Simulation summary

Formula; Space group; Theory; Lowest ω_opt(Γ) (< 0 if imaginary) [cm^-1]
SnAg2BaS4; I222; HSE; 42.60